Formula & Space group & Method & out-of-plane (c-axis) ρλ product [10⁻¹⁶ Ω m²] \\
\hline
LuRu2Si2 & I4/mmm & r2SCAN & 10.01 \\